| formula | space group | system | method | result |
|---|---|---|---|---|
| cubic In₃AlAs₄ | P4̄3m | - | r2SCAN+rVV10 | atomic volume 26.6 A^3/atom |
| monoclinic Tl₄SiS₄ | Cc | gap: HSE06 | MPB, on r2SCAN with the gap of HSE06 | lower wavelength bound of a waveguide's anomalous-dispersion regime 778 nm |
| rhombohedral Ti₄Ag₉C₃ | R3̄m | - | PBEsol | ρ 8.58 g/cm^3; energy relative to the most stable decomposition products 33 meV per atom; electronic DOS g(E_F) 0.32 per eV per atom |
| tetragonal tellurium dioxide (TeO₂) | I4₁md | - | HSE06 | total magnetic moment per atom 0.00 μ_B/atom |